Computed values

Within r2SCAN, chalcopyrite InLiTe2 (+0.8% (110) biaxial strain) is found to have a cell volume per atom of 33.7 Å3/atom.
TePBr [P3m1] was studied in HSE06+D3(BJ), where its calculated smallest direct gap equals 1.221 eV, its hole effective mass (harmonic mean over directions) equals 0.627 mₑ, its isotropic shear modulus μ (Hill approximation) equals 25.76 GPa, its isotropic Young's modulus in the Voigt–Reuss–Hill (VRH) scheme equals 63.10 GPa, its elastic tensor component C11 equals 103.0 GPa and its elastic tensor component C12 equals 21.99 GPa.
cesium scandium cadmium iodide (CsScCdI6) [P312] was studied in r2SCAN (remark: doubtful), where its electron effective mass m* equals 1.18 mₑ.
scandium palladium phosphide (ScPdP) [F-43m] was studied in LDA (VWN), where its calculated band gap equals 0.61 eV.
sodium hafnium nitride (NaHf2N3) [P-3m1] (+1% (0001) biaxial strain) was studied in r2SCAN, where its cell volume per atom equals 12.8 Å3/atom.
cobalt aluminum germanide (Co5Al4Ge) [P4/mmm] was studied in MACE-MPA-0 (machine-learned potential), where its elastic tensor component C44 equals 124.1 GPa, its νH equals 0.276, its longitudinal wave velocity of the polycrystalline aggregate equals 6.940 km/s, its polycrystalline shear wave velocity equals 3.859 km/s and its Debye temperature from elastic wave velocities equals 565.0 K.
Within PBEsol, MoRh2 intermetallic [P63/mmc] is found to have a lowest zone-center optical phonon frequency (negative if imaginary) of 97.76 cm⁻¹.
ordered Ca2AsCl0.5Br0.5 [P2/m] was studied in HSE06, where its cell volume per atom equals 27.9 Å3/atom.